tetragonal AgInS2 (110) / r2SCAN+rVV10 / surface energy γ 0.56 J/m²